| formula | case | theory | remark | binding energy Eb of the indium 3d5/2 level with respect to the vacuum level of the surface without adsorbates (calibrated to one measured line) [eV] |
|---|---|---|---|---|
| a-InGaZnO₄ (6.9 OH/nm²) | surface In atom (bonded to 5 O, and to Cl of the adsorbate; 1.2 Å below the adsorbate-free surface's top heavy atom) beside intact adsorbed TaCl5, coverage 0.86 × 10¹⁴ cm⁻² | HSE06 ΔSCF on r2SCAN+rVV10 geometries | its lab check passed, but had no case like this; one small patch, and a learned potential made the glass; the surface is metastable, as it has a lower form; its calibration, in a metal, may not carry over; at best metastable, as a reacted form is lower; a bond of the surface opens | 449.53 |